DFT results

According to r2SCAN meta-GGA, the Ti-Al compound TiAl5 in No. 65 has a Bader volume averaged over Ti sites of 12.2 Å³ and a Bader volume averaged over Al sites of 16.5 Å³.

At the r2SCAN meta-GGA level, the Ti-Ni-Cu-In compound TiNiCuIn in No. 216 shows a Bader volume averaged over Ti sites of 10.5 Å³, a Bader volume averaged over Ni sites of 15.4 Å³, a Bader volume averaged over Cu sites of 14.3 Å³ and a Bader volume averaged over In sites of 17.2 Å³.

According to r2SCAN meta-GGA, Y2Ag3BiS6 (yttrium silver bismuth sulfide) in No. 12 has a Bader volume averaged over Ag sites of 19.0 Å³, a Bader volume averaged over Y sites of 14.4 Å³, a Bader volume averaged over Bi sites of 21.2 Å³ and a Bader volume averaged over S sites of 25.6 Å³.

According to r2SCAN meta-GGA, the Ba-Au-Sn compound Ba3Au3Sn8 in No. 12 has a Bader volume averaged over Ba sites of 28.2 Å³, a Bader volume averaged over Au sites of 29.1 Å³ and a Bader volume averaged over Sn sites of 30.7 Å³.

According to r2SCAN meta-GGA, HfWSi (hafnium tungsten silicide) in No. 62 has a Bader volume averaged over Hf sites of 13.7 Å³, a Bader volume averaged over W sites of 18.4 Å³ and a Bader volume averaged over Si sites of 17.2 Å³.

At the r2SCAN meta-GGA level, HfPS in No. 71 shows a Bader volume averaged over Hf sites of 12.2 Å³, a Bader volume averaged over P sites of 20.2 Å³ and a Bader volume averaged over S sites of 20.6 Å³.

At the r2SCAN meta-GGA level, Ti2Ni2SnSb in I-42d shows a Bader volume averaged over Ti sites of 11.2 Å³, a Bader volume averaged over Ni sites of 16.1 Å³, a Bader volume averaged over Sn sites of 23.5 Å³ and a Bader volume averaged over Sb sites of 24.9 Å³.

According to r2SCAN meta-GGA, Ir2ZrSn in P63/mmc has a Bader volume averaged over Zr sites of 13.3 Å³, a Bader volume averaged over Ir sites of 21.4 Å³ and a Bader volume averaged over Sn sites of 16.8 Å³.

At the r2SCAN meta-GGA level, TbWB4 (terbium tungsten boride) in No. 55 shows a Bader volume averaged over Tb sites of 14.1 Å³, a Bader volume averaged over W sites of 13.7 Å³ and a Bader volume averaged over B sites of 9.0 Å³.

At the r2SCAN meta-GGA level, Pt2AuSi4 (platinum gold silicide) in No. 166 shows a Bader volume averaged over Pt sites of 22.5 Å³, a Bader volume averaged over Au sites of 22.0 Å³ and a Bader volume averaged over Si sites of 12.3 Å³.

According to r2SCAN meta-GGA, Sr2Zn15Al2 in R-3m has a Bader volume averaged over Sr sites of 18.2 Å³, a Bader volume averaged over Zn sites of 16.6 Å³ and a Bader volume averaged over Al sites of 15.3 Å³.

At the r²SCAN+rVV10 level, LuSCl in No. 59 shows a Bader volume averaged over Lu sites of 13.6 Å³, a Bader volume averaged over S sites of 29.6 Å³ and a Bader volume averaged over Cl sites of 31.9 Å³.

At the r²SCAN+rVV10 level, C35H38O5 in No. 1 shows a Bader volume averaged over C sites of 10.0 Å³, a Bader volume averaged over H sites of 6.0 Å³ and a Bader volume averaged over O sites of 15.1 Å³.

According to r²SCAN+rVV10, Cs4Hg3Cl10 (cesium mercury chloride) in No. 139 has a Bader volume averaged over Cs sites of 37.9 Å³, a Bader volume averaged over Hg sites of 19.0 Å³ and a Bader volume averaged over Cl sites of 31.0 Å³.

According to r2SCAN meta-GGA, the Hf-Pt-Ag compound Hf2Pt3Ag in No. 99 has a Bader volume averaged over Hf sites of 12.3 Å³, a Bader volume averaged over Pt sites of 20.7 Å³ and a Bader volume averaged over Ag sites of 17.7 Å³.

According to r2SCAN meta-GGA, the Mg-Pd-Sn compound Mg4Pd2Sn3 in No. 12 has a Bader volume averaged over Mg sites of 7.0 Å³, a Bader volume averaged over Pd sites of 28.4 Å³ and a Bader volume averaged over Sn sites of 33.3 Å³.